## SnS monolayer (SnS structure type), uniform polarization reversal at fixed lattice
PBEsol in Quantum ESPRESSO on VASP's geometries results
remark: not checked against measurements
activation barrier for polarization switching: 1.08 meV per 4-atom cell

## the gas-phase reaction Zr(NMe2)3(NSi2H6) → Zr(NMe2)3 + NSi2H6, NSi2H6: disilylamido
a collision-limit estimate on ωB97M(2)//PBE0-D3(BJ) results
remark: not checked against measurements
upper-bound log10 k(p→∞) at 200 °C, with k in s⁻¹: -32.7
upper-bound log10 k(p→∞) at 300 °C, with k in s⁻¹: -23.6
upper-bound log10 k(p→∞) at 400 °C, with k in s⁻¹: -17.2

## CoSi2 (Fm-3m), dissolved Ge, rich limits set by the pure elements or spontaneous vacancies, ignoring other compounds
PBEsol on r²SCAN geometries results
remark: not checked against measurements; a lower, disordered structure isn't counted; this route is in doubt
activation energy for interstitial diffusion at equilibrium under Co-rich conditions, referenced to the most stable site: 4.76 eV
activation energy for interstitial diffusion at equilibrium under Si-rich conditions, referenced to the most stable site: 3.98 eV

## S at the coincidence interface of Ir(111) with Si-terminated 3C-SiC(111), one solute atom per 0.77 nm², matched at 4:3 surface cells, rotated by 30°, SiC strained by 1.9% and 1.9%
RPBE results
remark: the same calculation in r2SCAN missed its lab check; an idealized interface, with no sites tried inside the SiC; the conductor would break within itself first; includes a transfer of charge that parted faces wouldn't have
solute-induced change in the work of separation per solute atom in the Rice-Wang model, solute on the SiC side after fracture (negative = embrittling): -3.73 eV